AlP, atomically thin sheet by PBE -> EA 3.03 eV
Sn₂HfS₅Se, atomically thin sheet, +1.5% equibiaxial in-plane strain by optB88-vdW (remark: doubtful) -> EA 6.08 eV
AlCuTe₂, atomically thin sheet, uniaxially strained in-plane by +3%, normal to a shortest lattice vector by PBEsol -> EA 3.72 eV
MoSe₂, atomically thin sheet, keeping the MoS₂ lattice by HSE06@PBE -> EA 3.44 eV
SnZrS2Se2, sheet, on the lattice of SnPtS2Se2 by HSE03 -> EA 6.02 eV
Zn2NI, sheet by PW91 (remark: doubtful) -> EA 3.88 eV
In8Te2Se5S, sheet by LAK -> EA 3.77 eV
GeSb₂Se₂Te₂, atomically thin sheet, uniaxially strained in-plane by -2%, normal to a shortest lattice vector by LDA (remark: doubtful) -> EA 4.12 eV
SnHfS₄, atomically thin sheet by r2SCAN -> EA 6.27 eV
MoS₂, atomically thin sheet, +3% equibiaxial in-plane strain by HSE06 -> EA 4.54 eV
WSeTe, atomically thin sheet, +2.4% equibiaxial in-plane strain by rev-vdW-DF2 (remark: doubtful) -> EA 4.37 eV
ZrHf₂S₆, atomically thin sheet, -2% equibiaxial in-plane strain by PBEsol -> EA 5.35 eV
ZnSnSe₂, atomically thin sheet by PBE (remark: doubtful) -> EA 4.76 eV
GaS, atomically thin sheet by PBEsol -> EA 3.80 eV
W₂SeTe₃, atomically thin sheet, uniaxial strain of +3% in the sheet plane, transverse to the shortest primitive vector, no Poisson relaxation by HSE06@PBE (remark: doubtful) -> EA 3.31 eV
GaSe, atomically thin sheet, uniaxial strain of +1.5% parallel to the shortest primitive vector by r2SCAN -> EA 3.70 eV